DFT results

Task: estimate the r²SCAN result for the (101) FeGe2OsW2 surface (P-4m2) (non-spin-polarized).
Answer: E_surf 2.50 J/m2

Q: What does r2SCAN+rVV10 give for the (11-28) SSeTi surface (P6_3mc)?
A: The E_surf is 0.62 J/m2.

Q: What does PBEsol give for the (109) Ag6Al2Zr surface (I4/mmm)?
A: The E_surf is 1.18 J/m2.

Task: estimate the r²SCAN result for the (001) CaLi2Mo6Se8 surface (P-1) (remark: may be polar).
Answer: E_surf 0.71 J/m2

Q: What does r²SCAN give for the (301) O4PoSi surface (I4_1/amd)?
A: The E_surf is 0.75 J/m2.

Q: What does r²SCAN give for the (01-15) Ag3Cl6Tm surface (R-3) (remark: perhaps lowered by a distortion)?
A: The E_surf is 0.16 J/m2.

Task: estimate the r²SCAN result for the (101) CrGe3Mo4 surface (I4/mcm).
Answer: E_surf 1.80 J/m2

Q: What does r2SCAN+rVV10 give for the (102) Ag2SbTb5 surface (I4/mcm)?
A: The E_surf is 1.24 J/m2.

Q: What does r²SCAN give for the (02-21) CuLi24P4Zn7 surface (P3m1)?
A: The E_surf is 0.63 J/m2.

Task: estimate the r²SCAN result for the (10-13) surface of wurtzite BAs (P63mc).
Answer: E_surf 1.65 J/m2

Task: estimate the r²SCAN result for the (110) Cs2F4GaH2N surface (P2_1).
Answer: E_surf 0.24 J/m2

Task: estimate the r²SCAN result for the (111) Ge2Ir surface (Cmce).
Answer: E_surf 1.09 J/m2

Task: estimate the r²SCAN result for the (101) AlNi5P surface (P4/mmm) (non-spin-polarized).
Answer: E_surf 2.00 J/m2

Task: estimate the r²SCAN result for the (3-2-12) GaGe3IrRu3 surface (R3).
Answer: E_surf 1.93 J/m2

Q: What does r²SCAN give for the (331) surface of Zr6Pd16Ga7 (Fm-3m)?
A: The E_surf is 1.63 J/m2.

Q: What does r²SCAN give for the (20-1) BaCuGa surface (C2/m)?
A: The E_surf is 0.64 J/m2.

Q: What does r²SCAN give for the (10-10) FeMn2N3 surface (P6_3/mmc)?
A: The E_surf is 1.06 J/m2.

Task: estimate the r2SCAN+rVV10 result for the (001) Cs3N8O8Sc8Zr4 surface (Cm).
Answer: E_surf 0.35 J/m2

Q: What does r²SCAN give for the (0001) Ga2Hf2N surface (P6_3/mmc)?
A: The E_surf is 1.29 J/m2.

Task: estimate the r²SCAN result for the (110) chalcopyrite As2GeMg surface.
Answer: E_surf 0.67 J/m2

Q: What does r²SCAN give for the (010) Fe9Mn3Si4 surface (Amm2)?
A: The E_surf is 1.92 J/m2.

Q: What does r²SCAN give for the (100) AgTe2Zn surface (I-42d)?
A: The E_surf is 0.24 J/m2.

Task: estimate the r²SCAN result for the (11-2) surface of Pb15ZnS32 (C2).
Answer: E_surf 0.23 J/m2

Q: What does r²SCAN give for the (0001) BeGdGe surface (P6_3/mmc)?
A: The E_surf is 1.67 J/m2.

Task: estimate the r2SCAN+rVV10 result for the (210) Nb3V surface (Fm-3m).
Answer: E_surf 2.69 J/m2

Q: What does r²SCAN give for the (001) Ni5V surface (P2/m)?
A: The E_surf is 1.98 J/m2.

Task: estimate the r2SCAN+rVV10 result for the (10-11) Ir3La2Ru surface (P-3m1).
Answer: E_surf 1.92 J/m2

Task: estimate the r²SCAN result for the (010) Ga16NiO40Sn6Ti surface (P1) (non-spin-polarized).
Answer: E_surf 1.08 J/m2

Task: estimate the r²SCAN result for the (001) CaHfLaO6Sc surface (Pc).
Answer: E_surf 1.40 J/m2

Q: What does r²SCAN give for the (013) La3NP2 surface (Pnma)?
A: The E_surf is 0.68 J/m2.

Q: What does r²SCAN give for the (11-20) LiMgNb6O11Sc surface (P3m1)?
A: The E_surf is 1.94 J/m2.

Q: What does r2SCAN+rVV10 give for the (010) CuHgITe surface (Pmma)?
A: The E_surf is 0.29 J/m2.